Relaxed structures from a DFT study of Ti at the coincidence interface of Ir(111) with two sheets of graphene

They can include metastable forms and reference structures, such as a clean host or a free molecule. Learned potentials proposed many of the starting structures, and made any amorphous part.

A periodic cell (Ir107Ti), relaxed in r2SCAN+rVV10:
108
Lattice="11.4992 0 0 0 11.4992 0 0 0 11.4992" pbc="T T T"
Ir 3.841 0.001 0.001
Ti 7.666 0 0
Ir 11.49 -0.001 -0.001
Ir 1.916 1.915 0
Ir 5.759 1.906 0
Ir 9.572 1.906 0
Ir 0.016 3.85 0
Ir 7.666 3.823 0.001
Ir 3.816 3.85 -0.001
Ir 1.916 5.749 0
Ir 5.751 5.749 0
Ir 9.58 5.75 0
Ir 0.016 7.649 0.001
Ir 3.816 7.649 0
Ir 7.665 7.676 -0.001
Ir 1.916 9.583 0
Ir 5.759 9.593 0.001
Ir 9.572 9.592 0.001
Ir 1.916 0 1.915
Ir 5.758 0 1.908
Ir 9.573 -0.001 1.908
Ir 3.836 1.916 1.916
Ir 7.665 1.907 1.907
Ir 11.495 1.916 1.917
Ir 1.916 3.831 1.921
Ir 5.749 3.83 1.916
Ir 9.582 3.829 1.916
Ir 3.834 5.749 1.921
Ir 7.666 5.75 1.915
Ir 11.497 5.75 1.921
Ir 1.916 7.667 1.921
Ir 5.75 7.669 1.917
Ir 9.582 7.669 1.917
Ir 3.836 9.582 1.917
Ir 7.666 9.591 1.907
Ir 11.495 9.583 1.916
Ir 0.016 0 3.85
Ir 3.816 0 3.85
Ir 7.665 -0.001 3.825
Ir 1.916 1.92 3.832
Ir 5.749 1.917 3.83
Ir 9.582 1.915 3.83
Ir 3.834 3.831 3.831
Ir 11.496 3.831 3.831
Ir 1.915 5.749 3.836
Ir 5.744 5.75 3.832
Ir 9.587 5.749 3.832
Ir 3.835 7.668 3.831
Ir 11.497 7.669 3.831
Ir 1.916 9.578 3.832
Ir 5.749 9.583 3.83
Ir 9.581 9.583 3.83
Ir 7.666 3.85 3.85
Ir 7.666 7.649 3.85
Ir 1.916 0 5.75
Ir 5.751 0 5.749
Ir 3.833 1.92 5.75
Ir 7.666 1.915 5.75
Ir 11.498 1.92 5.75
Ir 1.915 3.834 5.75
Ir 5.745 3.832 5.75
Ir 9.587 3.832 5.75
Ir 0.001 5.749 5.749
Ir 7.666 5.749 5.75
Ir 1.916 7.665 5.75
Ir 5.744 7.667 5.75
Ir 9.586 7.667 5.75
Ir 3.834 9.579 5.75
Ir 7.665 9.584 5.75
Ir 11.498 9.579 5.75
Ir 9.58 0 5.75
Ir 3.831 5.75 5.75
Ir 0.016 0 7.65
Ir 3.816 0 7.65
Ir 7.665 3.85 7.649
Ir 7.666 7.649 7.649
Ir 7.666 0 7.675
Ir 1.916 1.921 7.667
Ir 5.75 1.916 7.669
Ir 9.582 1.916 7.67
Ir 3.834 3.83 7.668
Ir 11.496 3.831 7.669
Ir 1.916 5.75 7.664
Ir 5.744 5.75 7.667
Ir 9.587 5.749 7.668
Ir 3.835 7.668 7.668
Ir 11.497 7.668 7.668
Ir 1.916 9.578 7.667
Ir 5.749 9.583 7.669
Ir 9.582 9.582 7.67
Ir 1.916 0 9.585
Ir 5.758 0 9.592
Ir 9.573 -0.001 9.592
Ir 3.836 1.916 9.583
Ir 7.665 1.907 9.593
Ir 11.495 1.917 9.583
Ir 1.916 3.831 9.579
Ir 5.749 3.83 9.583
Ir 9.581 3.829 9.583
Ir 3.834 5.749 9.579
Ir 7.665 5.749 9.585
Ir 11.497 5.75 9.579
Ir 1.916 7.668 9.579
Ir 5.75 7.67 9.583
Ir 9.582 7.669 9.583
Ir 3.836 9.583 9.583
Ir 7.666 9.592 9.592
Ir 11.495 9.583 9.583

A periodic cell (Ir108Ti), relaxed in r2SCAN+rVV10:
109
Lattice="11.4992 0 0 0 11.4992 0 0 0 11.4992" pbc="T T T"
Ir 0.025 0.056 0.054
Ir 0.026 3.778 0.055
Ti 1.457 1.917 1.921
Ir 3.963 1.916 1.915
Ir 7.683 1.917 1.916
Ir 10.762 1.917 1.912
Ir 5.763 3.841 1.915
Ir 9.509 4.016 1.917
Ir 1.992 4.165 1.914
Ir 3.926 5.795 1.915
Ir 7.63 5.777 1.914
Ir 11.488 5.782 1.915
Ir 1.933 7.667 1.915
Ir 5.76 7.667 1.915
Ir 9.582 7.668 1.915
Ir 3.926 9.538 1.916
Ir 7.628 9.556 1.915
Ir 11.488 9.553 1.915
Ir 1.992 11.168 1.913
Ir 9.506 11.317 1.915
Ir 5.762 11.492 1.915
Ir 0.025 0.058 3.775
Ir 5.763 1.917 3.837
Ir 0.025 3.777 3.776
Ir 3.839 3.84 3.838
Ir 7.666 3.84 3.84
Ir 5.765 5.763 3.844
Ir 9.584 5.767 3.844
Ir 0.003 7.667 3.841
Ir 3.845 7.667 3.842
Ir 7.673 7.666 3.835
Ir 5.765 9.571 3.844
Ir 9.585 9.566 3.843
Ir 3.838 11.494 3.838
Ir 7.666 11.492 3.84
Ir 1.925 5.782 3.881
Ir 1.924 9.549 3.88
Ir 9.51 1.918 4.013
Ir 1.993 1.917 4.166
Ir 9.59 7.667 5.744
Ir 3.928 1.917 5.794
Ir 7.629 1.916 5.774
Ir 11.488 1.917 5.78
Ir 5.765 3.846 5.761
Ir 9.584 3.847 5.765
Ir 1.925 3.885 5.783
Ir 3.846 5.76 5.757
Ir 7.677 5.756 5.753
Ir 11.498 5.758 5.755
Ir 1.921 7.666 5.756
Ir 5.759 7.667 5.757
Ir -0.001 9.575 5.756
Ir 3.845 9.573 5.758
Ir 7.678 9.578 5.753
Ir 1.923 11.45 5.781
Ir 5.764 11.487 5.761
Ir 9.585 11.486 5.765
Ir 1.934 1.918 7.665
Ir 5.761 1.917 7.665
Ir 9.58 1.916 7.665
Ir 0.003 3.842 7.664
Ir 3.845 3.843 7.666
Ir 7.673 3.838 7.664
Ir 9.591 5.746 7.664
Ir 1.922 5.758 7.665
Ir 5.759 5.759 7.665
Ir 0.004 7.667 7.665
Ir 3.834 7.666 7.665
Ir 7.687 7.667 7.665
Ir 1.921 9.576 7.665
Ir 5.761 9.574 7.665
Ir 9.59 9.587 7.664
Ir 0.002 11.491 7.665
Ir 3.844 11.49 7.665
Ir 7.673 11.497 7.664
Ir 3.925 1.918 9.537
Ir 1.923 3.883 9.548
Ir 1.923 11.45 9.548
Ir 7.628 1.917 9.553
Ir 11.488 1.919 9.55
Ir 5.765 3.847 9.568
Ir 9.585 3.846 9.564
Ir 0 5.758 9.573
Ir 3.844 5.76 9.572
Ir 7.676 5.755 9.576
Ir 1.923 7.667 9.573
Ir 5.76 7.667 9.572
Ir 9.591 7.668 9.586
Ir 0 9.575 9.573
Ir 3.846 9.573 9.57
Ir 7.676 9.578 9.577
Ir 5.765 11.487 9.568
Ir 9.584 11.487 9.564
Ir 1.99 1.917 11.169
Ir 9.507 1.916 11.314
Ir 1.925 5.785 11.449
Ir 1.925 9.55 11.448
Ir 5.763 1.917 11.492
Ir 3.839 3.84 11.491
Ir 7.667 3.84 11.49
Ir 5.765 5.762 11.485
Ir 9.585 5.767 11.485
Ir 0.002 7.667 11.488
Ir 3.844 7.666 11.488
Ir 7.673 7.666 11.495
Ir 5.764 9.571 11.484
Ir 9.584 9.567 11.485
Ir 3.84 11.493 11.491
Ir 7.665 11.493 11.489

A periodic cell (C64Ir77Ti), relaxed in r2SCAN+rVV10 with the first 45 atoms held:
142
Lattice="9.4881 2.3477 0 -6.7772 7.0431 0 0 0 21.2201" pbc="T T T"
C 3.05 2.923 15.639
C 5.421 3.511 15.639
C 4.066 3.901 15.63
C 3.727 5.27 15.639
C 1.017 0.967 15.684
C 3.389 1.554 15.655
C 5.76 2.142 15.655
C 0.678 2.336 15.676
C -0.678 2.728 15.681
C 8.132 2.728 15.684
C 1.695 3.314 15.655
C -1.017 4.097 15.677
C 7.792 4.097 15.676
C -2.373 4.488 15.678
C 6.437 4.489 15.655
C 1.356 4.683 15.658
C 0 5.075 15.678
C 2.372 5.661 15.655
C -2.712 5.858 15.677
C 6.098 5.858 15.658
C -4.067 6.249 15.681
C 4.743 6.248 15.655
C -0.339 6.445 15.677
C -1.695 6.837 15.678
C 2.033 7.031 15.676
C 0.677 7.423 15.681
C -4.405 7.619 15.676
C 4.404 7.618 15.676
C 3.049 8.009 15.684
C -2.033 8.207 15.658
C 0.338 8.793 15.676
C 2.71 9.379 15.696
Ir -1.356 2.334 19.129
Ir 1.353 2.339 19.13
Ir 4.063 2.337 19.133
Ir 6.775 2.333 19.13
Ir -2.71 4.682 19.129
Ir 0 4.686 19.129
Ir 2.712 4.686 19.133
Ir 5.422 4.681 19.133
Ir -4.069 7.033 19.129
Ir -1.358 7.031 19.129
Ir 1.357 7.033 19.129
Ir 4.069 7.032 19.13
Ir 2.71 9.379 19.128
Ir -0.003 1.554 0.078
Ir 2.708 1.552 0.084
Ir 5.422 1.552 0.077
Ir -1.358 3.902 0.08
Ir 1.353 3.904 0.084
Ir 4.067 3.903 0.085
Ir 6.779 3.901 0.078
Ir -5.425 6.249 0.079
Ir -2.712 6.249 0.08
Ir -0.002 6.253 0.077
Ir 2.711 6.254 0.078
Ir 5.422 6.252 0.081
Ir 1.355 8.598 0.084
Ir 1.364 0.778 2.271
Ir -2.711 3.118 2.283
Ir -0.003 3.117 2.284
Ir 2.71 3.12 2.284
Ir 5.411 3.124 2.269
Ir 8.131 3.116 2.284
Ir -4.069 5.468 2.284
Ir -1.354 5.469 2.283
Ir 1.356 5.457 2.269
Ir 4.065 5.472 2.283
Ir -2.707 7.814 2.284
Ir 0.003 7.816 2.284
Ir 2.707 7.818 2.284
Ir -1.355 2.324 4.512
Ir 1.353 2.339 4.511
Ir 4.064 2.333 4.511
Ir 6.784 2.333 4.509
Ir -2.712 4.684 4.514
Ir -0.001 4.684 4.515
Ir 2.714 4.684 4.511
Ir 5.421 4.683 4.513
Ir -4.067 7.031 4.515
Ir -1.346 7.038 4.512
Ir 1.353 7.039 4.51
Ir 4.054 7.037 4.512
Ir 2.704 9.374 4.51
Ir -0.001 1.528 6.708
Ir 2.686 1.55 6.705
Ir 5.443 1.566 6.71
Ir -1.365 3.875 6.707
Ir 1.366 3.923 6.705
Ir 4.081 3.881 6.704
Ir 6.795 3.884 6.711
Ir -5.447 6.239 6.711
Ir -2.683 6.254 6.707
Ir 0.005 6.274 6.712
Ir 2.688 6.26 6.708
Ir 5.402 6.268 6.706
Ti 1.354 8.596 6.78
Ir 1.342 0.76 8.877
Ir -2.723 3.133 8.872
Ir 0.007 3.13 8.864
Ir 2.711 3.118 8.865
Ir 5.437 3.115 8.881
Ir 8.137 3.098 8.885
Ir -4.053 5.469 8.869
Ir -1.361 5.45 8.873
Ir 1.352 5.483 8.881
Ir 4.07 5.456 8.866
Ir -2.724 7.811 8.865
Ir 0.014 7.833 8.888
Ir 2.684 7.823 8.886
C 2.415 0.613 12.344
C 4.788 1.2 12.318
C -1.65 1.785 12.347
C 2.076 1.982 12.339
C 0.721 2.373 12.348
C 4.449 2.569 12.315
C 3.093 2.96 12.315
C -1.989 3.155 12.323
C 6.822 3.155 12.341
C -3.345 3.547 12.314
C 5.466 3.547 12.315
C 0.382 3.742 12.328
C -0.973 4.133 12.322
C 2.755 4.33 12.314
C 1.399 4.721 12.32
C -3.683 4.918 12.318
C 5.128 4.917 12.311
C -5.039 5.309 12.338
C 3.772 5.308 12.309
C -1.311 5.504 12.31
C -2.668 5.896 12.319
C 1.061 6.091 12.326
C -0.294 6.482 12.323
C 3.433 6.679 12.331
C 2.078 7.069 12.345
C -3.006 7.265 12.322
C -0.633 7.851 12.326
C 0.044 0.026 12.374
C -0.295 1.395 12.364
C 7.161 1.786 12.351
C -5.378 6.679 12.359
C 1.739 8.439 12.365

A periodic cell (C64Ir77Ti), relaxed in r2SCAN+rVV10 with the first 45 atoms held:
142
Lattice="9.4881 2.3477 0 -6.7772 7.0431 0 0 0 21.2201" pbc="T T T"
C 3.05 2.923 15.639
C 5.421 3.511 15.639
C 4.066 3.901 15.63
C 3.727 5.27 15.639
C 1.017 0.967 15.684
C 3.389 1.554 15.655
C 5.76 2.142 15.655
C 0.678 2.336 15.676
C -0.678 2.728 15.681
C 8.132 2.728 15.684
C 1.695 3.314 15.655
C -1.017 4.097 15.677
C 7.792 4.097 15.676
C -2.373 4.488 15.678
C 6.437 4.489 15.655
C 1.356 4.683 15.658
C 0 5.075 15.678
C 2.372 5.661 15.655
C -2.712 5.858 15.677
C 6.098 5.858 15.658
C -4.067 6.249 15.681
C 4.743 6.248 15.655
C -0.339 6.445 15.677
C -1.695 6.837 15.678
C 2.033 7.031 15.676
C 0.677 7.423 15.681
C -4.405 7.619 15.676
C 4.404 7.618 15.676
C 3.049 8.009 15.684
C -2.033 8.207 15.658
C 0.338 8.793 15.676
C 2.71 9.379 15.696
Ir -1.356 2.334 19.129
Ir 1.353 2.339 19.13
Ir 4.063 2.337 19.133
Ir 6.775 2.333 19.13
Ir -2.71 4.682 19.129
Ir 0 4.686 19.129
Ir 2.712 4.686 19.133
Ir 5.422 4.681 19.133
Ir -4.069 7.033 19.129
Ir -1.358 7.031 19.129
Ir 1.357 7.033 19.129
Ir 4.069 7.032 19.13
Ir 2.71 9.379 19.128
Ir 0 1.552 0.078
Ir 2.708 1.555 0.084
Ir 5.419 1.553 0.078
Ir -1.355 3.902 0.083
Ir 1.355 3.903 0.078
Ir 4.062 3.902 0.078
Ir 6.776 3.9 0.084
Ir -5.425 6.253 0.079
Ir -2.712 6.252 0.076
Ir -0.001 6.252 0.08
Ir 2.708 6.252 0.082
Ir 5.419 6.252 0.084
Ir 1.355 8.597 0.082
Ir 1.358 0.773 2.284
Ir -2.712 3.12 2.283
Ir -0.011 3.125 2.269
Ir 2.709 3.117 2.283
Ir 5.429 3.126 2.269
Ir 8.135 3.119 2.284
Ir -4.067 5.457 2.269
Ir -1.358 5.472 2.283
Ir 1.354 5.466 2.283
Ir 4.062 5.465 2.283
Ir -2.715 7.818 2.283
Ir -0.004 7.816 2.284
Ir 2.712 7.817 2.284
Ir -1.359 2.333 4.512
Ir 1.361 2.334 4.509
Ir 4.058 2.331 4.509
Ir 6.776 2.336 4.514
Ir -2.709 4.684 4.511
Ir -0.002 4.684 4.515
Ir 2.71 4.671 4.511
Ir 5.418 4.687 4.511
Ir -6.768 7.038 4.513
Ir -4.069 7.039 4.51
Ir -1.369 7.037 4.512
Ir 1.353 7.031 4.514
Ir 4.064 7.032 4.514
Ir 5.395 1.546 6.712
Ir 0.022 1.566 6.709
Ir -1.342 3.881 6.706
Ir 1.374 3.884 6.711
Ir 4.064 3.876 6.708
Ir 6.75 3.899 6.704
Ir 2.7 6.222 6.706
Ir -5.417 6.273 6.711
Ir -2.734 6.261 6.709
Ir -0.021 6.269 6.707
Ir 5.43 6.27 6.704
Ir 1.381 8.602 6.706
Ti 2.71 1.553 6.781
Ir 1.372 0.785 8.886
Ir -2.712 3.121 8.865
Ir 0.016 3.112 8.88
Ir 2.714 3.095 8.889
Ir 5.408 3.113 8.881
Ir 8.119 3.12 8.861
Ir -4.072 5.48 8.88
Ir -1.351 5.456 8.867
Ir 1.34 5.481 8.871
Ir 4.066 5.478 8.866
Ir -2.734 7.819 8.888
Ir 0.013 7.823 8.87
Ir 2.701 7.798 8.867
C 4.779 1.19 12.322
C -1.66 1.775 12.347
C 7.152 1.776 12.343
C 2.067 1.972 12.343
C 0.711 2.363 12.349
C 4.44 2.559 12.317
C 3.084 2.95 12.317
C -1.998 3.145 12.329
C 6.813 3.145 12.339
C -3.354 3.537 12.32
C 5.457 3.537 12.316
C 0.373 3.732 12.326
C -0.982 4.123 12.325
C 2.746 4.32 12.31
C 1.39 4.711 12.314
C -3.693 4.907 12.326
C 5.119 4.907 12.314
C -5.048 5.299 12.343
C 3.763 5.299 12.308
C -1.321 5.494 12.313
C -2.677 5.886 12.325
C 1.052 6.081 12.32
C -0.303 6.472 12.32
C 3.424 6.669 12.332
C 2.069 7.059 12.339
C -3.015 7.255 12.329
C -0.642 7.841 12.323
C 0.035 0.016 12.368
C 2.406 0.603 12.351
C -0.304 1.385 12.362
C -5.387 6.668 12.361
C 1.73 8.428 12.356

A periodic cell (C64Ir77Ti), relaxed in r2SCAN+rVV10 with the first 45 atoms held:
142
Lattice="9.4881 2.3477 0 -6.7772 7.0431 0 0 0 21.2201" pbc="T T T"
C 3.05 2.923 15.639
C 5.421 3.511 15.639
C 4.066 3.901 15.63
C 3.727 5.27 15.639
C 1.017 0.967 15.684
C 3.389 1.554 15.655
C 5.76 2.142 15.655
C 0.678 2.336 15.676
C -0.678 2.728 15.681
C 8.132 2.728 15.684
C 1.695 3.314 15.655
C -1.017 4.097 15.677
C 7.792 4.097 15.676
C -2.373 4.488 15.678
C 6.437 4.489 15.655
C 1.356 4.683 15.658
C 0 5.075 15.678
C 2.372 5.661 15.655
C -2.712 5.858 15.677
C 6.098 5.858 15.658
C -4.067 6.249 15.681
C 4.743 6.248 15.655
C -0.339 6.445 15.677
C -1.695 6.837 15.678
C 2.033 7.031 15.676
C 0.677 7.423 15.681
C -4.405 7.619 15.676
C 4.404 7.618 15.676
C 3.049 8.009 15.684
C -2.033 8.207 15.658
C 0.338 8.793 15.676
C 2.71 9.379 15.696
Ir -1.356 2.334 19.129
Ir 1.353 2.339 19.13
Ir 4.063 2.337 19.133
Ir 6.775 2.333 19.13
Ir -2.71 4.682 19.129
Ir 0 4.686 19.129
Ir 2.712 4.686 19.133
Ir 5.422 4.681 19.133
Ir -4.069 7.033 19.129
Ir -1.358 7.031 19.129
Ir 1.357 7.033 19.129
Ir 4.069 7.032 19.13
Ir 2.71 9.379 19.128
Ir -0.002 1.556 0.079
Ir 2.709 1.556 0.077
Ir 5.421 1.555 0.081
Ir -1.355 3.9 0.076
Ir 1.354 3.903 0.084
Ir 4.064 3.9 0.079
Ir 6.777 3.9 0.081
Ir -2.711 6.25 0.083
Ir 5.42 6.248 0.084
Ir -5.425 6.251 0.084
Ir 0.001 6.25 0.077
Ir 2.707 6.251 0.078
Ir 1.353 8.598 0.082
Ir 1.355 0.761 2.27
Ir -2.708 3.119 2.283
Ir 0.002 3.121 2.284
Ir 2.707 3.122 2.283
Ir 5.418 3.12 2.283
Ir 8.134 3.121 2.284
Ir -4.067 5.467 2.284
Ir -1.367 5.472 2.269
Ir 1.353 5.464 2.283
Ir 4.074 5.473 2.269
Ir -2.713 7.819 2.283
Ir -0.001 7.813 2.284
Ir 2.707 7.812 2.284
Ir -1.347 2.343 4.512
Ir 1.353 2.343 4.509
Ir 4.053 2.341 4.511
Ir 6.775 2.335 4.513
Ir -2.714 4.68 4.512
Ir 0.006 4.681 4.509
Ir 2.703 4.678 4.509
Ir 5.42 4.683 4.513
Ir -4.064 7.031 4.511
Ir -1.357 7.03 4.515
Ir 1.355 7.018 4.512
Ir 4.062 7.034 4.512
Ir 2.709 9.379 4.515
Ir 0.005 1.578 6.711
Ir 2.688 1.565 6.708
Ir 5.401 1.574 6.706
Ir -1.334 3.913 6.71
Ir 4.041 3.892 6.71
Ir 6.803 3.907 6.706
Ir -2.697 6.228 6.706
Ir 0.017 6.231 6.712
Ir 2.708 6.221 6.709
Ir 5.395 6.244 6.704
Ir -5.412 6.269 6.704
Ir 1.344 8.569 6.706
Ti 1.355 3.9 6.781
Ir 1.354 0.784 8.877
Ir -2.724 3.118 8.865
Ir 0.018 3.134 8.889
Ir 2.69 3.124 8.888
Ir 5.437 3.126 8.871
Ir 8.128 3.104 8.867
Ir 1.357 5.444 8.889
Ir -4.071 5.464 8.864
Ir -1.342 5.459 8.883
Ir 4.05 5.457 8.882
Ir -2.707 7.802 8.866
Ir -0.016 7.83 8.871
Ir 2.71 7.826 8.861
C 2.41 0.603 12.347
C 4.783 1.189 12.315
C -1.655 1.775 12.343
C 7.157 1.776 12.341
C 2.071 1.972 12.342
C 4.444 2.559 12.309
C 3.088 2.95 12.316
C -1.994 3.145 12.325
C 6.817 3.145 12.333
C -3.35 3.537 12.316
C 5.462 3.537 12.309
C 0.378 3.732 12.333
C -0.978 4.123 12.326
C 2.75 4.32 12.318
C 1.395 4.711 12.325
C -3.688 4.908 12.324
C 5.123 4.907 12.311
C -5.044 5.299 12.344
C 3.767 5.298 12.313
C -1.316 5.493 12.313
C -2.672 5.885 12.323
C 1.057 6.081 12.326
C -0.299 6.472 12.322
C 3.429 6.669 12.335
C 2.074 7.059 12.341
C -3.011 7.255 12.325
C -0.637 7.841 12.321
C 0.039 0.016 12.37
C -0.3 1.384 12.363
C 0.716 2.363 12.352
C -5.383 6.668 12.361
C 1.735 8.428 12.357

A periodic cell (C64Ir77Ti), relaxed in r2SCAN+rVV10 with the first 45 atoms held:
142
Lattice="9.4881 2.3477 0 -6.7772 7.0431 0 0 0 21.2201" pbc="T T T"
C 3.05 2.923 15.639
C 5.421 3.511 15.639
C 4.066 3.901 15.63
C 3.727 5.27 15.639
C 1.017 0.967 15.684
C 3.389 1.554 15.655
C 5.76 2.142 15.655
C 0.678 2.336 15.676
C -0.678 2.728 15.681
C 8.132 2.728 15.684
C 1.695 3.314 15.655
C -1.017 4.097 15.677
C 7.792 4.097 15.676
C -2.373 4.488 15.678
C 6.437 4.489 15.655
C 1.356 4.683 15.658
C 0 5.075 15.678
C 2.372 5.661 15.655
C -2.712 5.858 15.677
C 6.098 5.858 15.658
C -4.067 6.249 15.681
C 4.743 6.248 15.655
C -0.339 6.445 15.677
C -1.695 6.837 15.678
C 2.033 7.031 15.676
C 0.677 7.423 15.681
C -4.405 7.619 15.676
C 4.404 7.618 15.676
C 3.049 8.009 15.684
C -2.033 8.207 15.658
C 0.338 8.793 15.676
C 2.71 9.379 15.696
Ir -1.356 2.334 19.129
Ir 1.353 2.339 19.13
Ir 4.063 2.337 19.133
Ir 6.775 2.333 19.13
Ir -2.71 4.682 19.129
Ir 0 4.686 19.129
Ir 2.712 4.686 19.133
Ir 5.422 4.681 19.133
Ir -4.069 7.033 19.129
Ir -1.358 7.031 19.129
Ir 1.357 7.033 19.129
Ir 4.069 7.032 19.13
Ir 2.71 9.379 19.128
Ir 0 1.556 0.078
Ir 2.709 1.555 0.081
Ir 5.419 1.554 0.081
Ir -1.356 3.902 0.083
Ir 1.352 3.901 0.078
Ir 4.066 3.901 0.082
Ir 6.776 3.904 0.078
Ir -2.711 6.25 0.077
Ir 2.71 6.249 0.084
Ir 5.422 6.248 0.077
Ir -5.422 6.251 0.085
Ir -0.003 6.25 0.077
Ir 1.353 8.599 0.085
Ir 1.353 0.776 2.284
Ir -2.708 3.121 2.283
Ir -0.004 3.122 2.284
Ir 2.708 3.12 2.283
Ir 5.423 3.121 2.283
Ir 8.133 3.109 2.27
Ir -4.077 5.472 2.269
Ir -1.357 5.464 2.283
Ir 1.363 5.474 2.269
Ir 4.069 5.466 2.283
Ir -2.712 7.813 2.283
Ir -0.004 7.812 2.284
Ir 2.71 7.815 2.284
Ir -1.358 2.343 4.509
Ir 1.343 2.341 4.512
Ir 4.065 2.336 4.513
Ir 6.776 2.336 4.514
Ir -2.704 4.681 4.509
Ir -0.007 4.679 4.51
Ir 2.71 4.683 4.513
Ir 5.431 4.691 4.511
Ir -4.067 7.031 4.515
Ir -1.355 7.019 4.513
Ir 1.352 7.034 4.512
Ir 4.064 7.028 4.512
Ir 2.714 9.379 4.512
Ir 5.411 1.527 6.706
Ir -0.022 1.566 6.708
Ir 2.692 1.573 6.706
Ir 1.331 3.893 6.711
Ir 4.093 3.906 6.705
Ir 6.782 3.927 6.711
Ir -5.408 6.227 6.704
Ir -2.693 6.231 6.712
Ir -0.002 6.222 6.71
Ir 2.685 6.244 6.704
Ir 5.443 6.26 6.709
Ir 1.364 8.618 6.704
Ti -1.356 3.901 6.782
Ir 1.362 0.758 8.862
Ir -2.694 3.135 8.89
Ir -0.019 3.126 8.887
Ir 2.727 3.122 8.871
Ir 5.417 3.104 8.871
Ir 8.132 3.137 8.877
Ir -1.352 5.445 8.89
Ir -4.055 5.457 8.88
Ir 1.341 5.458 8.882
Ir 4.051 5.465 8.866
Ir -2.724 7.826 8.872
Ir 0.002 7.829 8.864
Ir 2.706 7.815 8.861
C 2.399 0.611 12.341
C 4.773 1.198 12.314
C -1.666 1.783 12.35
C 7.146 1.784 12.344
C 2.061 1.98 12.333
C 0.705 2.371 12.346
C 4.434 2.567 12.307
C 3.078 2.958 12.307
C -2.004 3.153 12.332
C 6.807 3.153 12.337
C -3.36 3.545 12.319
C 5.451 3.544 12.308
C 0.367 3.74 12.331
C -0.988 4.131 12.332
C 2.739 4.328 12.31
C 1.384 4.719 12.319
C -3.699 4.916 12.325
C 5.112 4.915 12.308
C -5.055 5.307 12.343
C 3.756 5.307 12.307
C -1.327 5.502 12.318
C -2.683 5.893 12.324
C 1.046 6.089 12.326
C -0.31 6.48 12.324
C 3.418 6.677 12.335
C 2.063 7.067 12.345
C -3.022 7.263 12.322
C -0.648 7.849 12.322
C 0.029 0.024 12.372
C -0.31 1.392 12.364
C -5.394 6.676 12.36
C 1.724 8.436 12.362

A periodic cell (C64Ir77Ti), relaxed in r2SCAN+rVV10 with the first 45 atoms held:
142
Lattice="9.4881 2.3477 0 -6.7772 7.0431 0 0 0 21.2201" pbc="T T T"
C 3.05 2.923 15.639
C 5.421 3.511 15.639
C 4.066 3.901 15.63
C 3.727 5.27 15.639
C 1.017 0.967 15.684
C 3.389 1.554 15.655
C 5.76 2.142 15.655
C 0.678 2.336 15.676
C -0.678 2.728 15.681
C 8.132 2.728 15.684
C 1.695 3.314 15.655
C -1.017 4.097 15.677
C 7.792 4.097 15.676
C -2.373 4.488 15.678
C 6.437 4.489 15.655
C 1.356 4.683 15.658
C 0 5.075 15.678
C 2.372 5.661 15.655
C -2.712 5.858 15.677
C 6.098 5.858 15.658
C -4.067 6.249 15.681
C 4.743 6.248 15.655
C -0.339 6.445 15.677
C -1.695 6.837 15.678
C 2.033 7.031 15.676
C 0.677 7.423 15.681
C -4.405 7.619 15.676
C 4.404 7.618 15.676
C 3.049 8.009 15.684
C -2.033 8.207 15.658
C 0.338 8.793 15.676
C 2.71 9.379 15.696
Ir -1.356 2.334 19.129
Ir 1.353 2.339 19.13
Ir 4.063 2.337 19.133
Ir 6.775 2.333 19.13
Ir -2.71 4.682 19.129
Ir 0 4.686 19.129
Ir 2.712 4.686 19.133
Ir 5.422 4.681 19.133
Ir -4.069 7.033 19.129
Ir -1.358 7.031 19.129
Ir 1.357 7.033 19.129
Ir 4.069 7.032 19.13
Ir 2.71 9.379 19.128
Ir -0.001 1.553 0.081
Ir 2.708 1.556 0.078
Ir 5.422 1.556 0.077
Ir -1.357 3.9 0.083
Ir 1.355 3.9 0.077
Ir 4.065 3.902 0.085
Ir 6.776 3.9 0.079
Ir 5.419 6.25 0.077
Ir -5.425 6.25 0.082
Ir -2.714 6.251 0.083
Ir 0.001 6.25 0.083
Ir 2.712 6.251 0.078
Ir 1.355 8.599 0.081
Ir 1.357 0.773 2.284
Ir -2.703 3.125 2.269
Ir 0.003 3.118 2.284
Ir 2.714 3.12 2.283
Ir 5.418 3.122 2.283
Ir 8.13 3.12 2.284
Ir -4.069 5.464 2.284
Ir -1.356 5.467 2.283
Ir 1.345 5.471 2.269
Ir 4.065 5.464 2.283
Ir -2.71 7.803 2.269
Ir -0.002 7.818 2.284
Ir 2.71 7.812 2.284
Ir -1.356 2.335 4.514
Ir 1.365 2.342 4.512
Ir 4.065 2.343 4.508
Ir 6.765 2.34 4.512
Ir -2.714 4.686 4.512
Ir -0.002 4.679 4.512
Ir 2.718 4.68 4.508
Ir 5.415 4.678 4.508
Ir -4.067 7.031 4.515
Ir -1.352 7.03 4.512
Ir 1.355 7.03 4.514
Ir 4.067 7.018 4.512
Ir 2.71 9.378 4.514
Ir 0.028 1.558 6.705
Ir 2.718 1.577 6.711
Ir 5.399 1.565 6.708
Ir -1.381 3.897 6.705
Ir 1.379 3.912 6.709
Ir 6.752 3.892 6.711
Ir -5.431 6.22 6.706
Ir 0.014 6.227 6.705
Ir 2.73 6.229 6.711
Ir 5.42 6.22 6.709
Ir -2.701 6.269 6.705
Ir 1.335 8.615 6.706
Ti 4.066 3.899 6.78
Ir 1.351 0.75 8.867
Ir -2.723 3.111 8.881
Ir -0.01 3.116 8.863
Ir 2.728 3.131 8.889
Ir 5.401 3.127 8.889
Ir 8.149 3.125 8.867
Ir 4.068 5.444 8.889
Ir -4.064 5.474 8.864
Ir -1.356 5.466 8.866
Ir 1.369 5.459 8.881
Ir -2.713 7.827 8.881
Ir 0.004 7.805 8.864
Ir 2.694 7.826 8.868
C 2.426 0.618 12.342
C 4.799 1.204 12.321
C -1.64 1.789 12.346
C 7.172 1.79 12.342
C 2.087 1.986 12.337
C 0.731 2.377 12.344
C 4.46 2.573 12.32
C 3.104 2.965 12.319
C -1.978 3.159 12.329
C 6.833 3.159 12.339
C -3.334 3.551 12.321
C 5.477 3.551 12.32
C 0.393 3.747 12.328
C -0.962 4.137 12.326
C 2.766 4.334 12.319
C 1.41 4.725 12.321
C -3.672 4.922 12.323
C 5.138 4.921 12.319
C -5.028 5.313 12.338
C 3.783 5.313 12.316
C -1.3 5.508 12.315
C -2.657 5.9 12.323
C 1.072 6.095 12.325
C -0.283 6.486 12.323
C 3.444 6.683 12.332
C 2.089 7.074 12.339
C -2.995 7.269 12.324
C -0.622 7.855 12.325
C 0.055 0.03 12.366
C -0.284 1.399 12.359
C -5.367 6.683 12.354
C 1.75 8.443 12.355
